DFT results

formula & symmetry & functional & remark & magnetic moment [μB per atom] \\
\hline
K2BaBi2 & R-3m & HSE06+D3 & - & 0.00 \\
TiCoSi & P-62m, No. 189 & r2SCAN+rVV10 & - & 0.00 \\
Pr2Fe2O3S2 & I4/mmm & DFT-r2SCAN & 4f moments left out & 0.00 \\
RaHg & Cmcm, No. 63 & DFT-r2SCAN & - & 0.00 \\
Nd$_2$MnTe$_7$ & Cmcm, No. 63 & r2SCAN+rVV10 & 4f moments left out & 0.00 \\
NaGa$_3$N$_3$H & R3m, No. 160 & DFT-HSE06 & - & 0.00 \\
Ti5Al2C3 & R-3m & DFT-r2SCAN & - & 0.00 \\
cadmium titanate & Pnma, No. 62 & r2SCANh & - & 0.00 \\
FeIr & Pm-3m & DFT-r2SCAN & - & 0.00 \\
LiMgTi$_2$NbC$_2$O$_3$ & R3m, No. 160 & DFT-r2SCAN & - & 0.00 \\
Ba3Pt4As4 & Immm & DFT-r2SCAN & - & 0.00 \\
rutile (titanium dioxide) & - & DFT-HSE06 & - & 0.00 \\
K3CuO2 & Ibam & r2SCAN+U & - & 0.00 \\
SrAc$_2$O$_4$ & I-42d, No. 122 & DFT-r2SCAN & - & 0.00 \\
Sc$_6$RhN$_4$ & I4/mmm, No. 139 & DFT-r2SCAN & - & 0.00 \\
K$_2$LiCoH$_6$ & Pnnm, No. 58 & r2SCAN+rVV10 & - & 0.00 \\